Computed values

Hf3ZrS7Se (space group Pm) / rVV10 / calculated largest gap near EF 0.795 eV / calculated electronic gap between occupied and empty levels 0.795 eV
LaAuSi (11-20) (space group P-6m2), slab thickness = 4.3 Å / r²SCAN / mean nearest-neighbor separation 2.678 Å / geometric slab thickness excluding atomic radii 2.143 Å / shortest interatomic contact 2.457 Å
TaAs2 (001) (space group I4/mmm), slab thickness = 8.5 Å / r²SCAN / mean nearest-neighbor separation 2.703 Å / geometric slab thickness excluding atomic radii 7.025 Å / shortest interatomic contact 2.699 Å
Cu5AgSn2Sb2 (space group Pm) / PBEsol / calculated band gap 0.0 eV
K2H2AlOF5 (space group Cmcm), lead-for-aluminum substitution (PbAl), 1 of 4 replaced / HSE06 / calculated largest gap near EF 4.212 eV / calculated electronic gap between occupied and empty levels 1.560 eV / M_tot per cell 1 μB / largest local magnetic moment (spin contribution) 0.244 μB
K3NiO2 (space group P42/mnm), neutral interstitial oxygen (O(i)), 24-site supercell / r²SCAN / largest host-atom relaxation distance 0.335 Å
Cd2Zn3S2Te3 (space group R3m) / PBEsol / ΔEf -0.5 eV atom⁻¹
Bi5SbSe3Te6 (space group Cm), sheet, 1L nanosheet / HSE12 / calculated minimum direct energy gap 1.661 eV
Mn2SnPb3 (space group Fmm2) / r²SCAN / net magnetic moment μ 1.2 Bohr magnetons per atom
AsSe2 (space group C2/m), sheet, 2 layers / rVV10 / cleavage energy Ecl 0.4 J/m2
LiAuS2 (space group C2/m) / PBEsol / ΔEf -0.5 eV atom⁻¹
CdSnP2 chalcopyrite, Re atom occupying a Sn lattice site, 1 in 10 / r2SCAN+rVV10 / M_tot per cell 1 μB / largest local magnetic moment (spin contribution) 0.442 μB